First-principles data

We ran rVV10 on Sb replacing S (Sb_{S}) in 1T-NbS₂ (substituted fraction x = 1/18) and found that its electronic density of states near the Fermi level (within about 0.4 eV) is 0.508 states/eV per atom.
We ran r²SCAN on RuCo₂Ni₂ (C2/m, no. 12) and found that its total magnetic moment per atom is 1.12 Bohr magnetons per atom.
When HfGe3O8 (C2/m) is calculated with r²SCAN, the computed maximum gap around the Fermi energy is 2.768 eV and the computed energy separation between the highest filled and lowest empty states is 2.768 eV.
Experimentally, bulk TiNi2Al (Heusler, Fm-3m) has a band gap of 0 eV (a metal, no gap). When the (110) surface of TiNi2Al (Fm-3m) (4.1 Å film) is calculated with GGA-PBEsol, the computed E_gap is 0.00 eV.
When LaAg2Zn2 (I4/mmm) is calculated with MACE-MPA-0 (machine-learned potential), the E_form is -0.26 eV/atom.
When the (101) surface of Pd4Si (P4/nbm) (9.1 Å film) is calculated with HSE (remark: doubtful: it includes the strain energy of another functional's geometry), the surface energy σ is 1.38 J/m².
When a neutral Al antisite on the Ga site (Al_{Ga}) (site 1 of 3) in Ga₃Al₅N₇P (P3m1, no. 156) (48-atom simulation cell) is calculated with SCAN+rVV10, the computed energy separation between the highest filled and lowest empty states is 0.000 eV.
We ran r2SCAN+rVV10 on F replacing O (F_{O}) in Cs₄RhO₄ (I4/m, no. 87) (substituted fraction x = 1/16) (remark: not the ground state) and found that its total spin magnetic moment of the cell is 9 μB and its largest atomic spin magnetic moment is 1.464 μB.
When Ni3AlTe4 (I-42m) is calculated with PET-OMat-S (machine-learned potential), the E_form is -0.16 eV/atom.
We ran r²SCAN on As replacing Sn (As_{Sn}) in L12 Ni₃Sn (Pm3̄m, no. 221) (substituted fraction x = 1/8) and found that its electronic density of states near the Fermi level (within about 0.4 eV) is 0.694 states/eV per atom.
When a (010) slab of Cu₂HfS₃ (P2₁/m, no. 11) (t_film = 7.3 Å) is calculated with HSE, the CBM depth below vacuum is 3.58 eV.
When the (10-10) surface of Nb2RuCo3 (P63/mmc) (8.2 Å film) is calculated with GGA-PBEsol, the computed E_gap is 0.00 eV.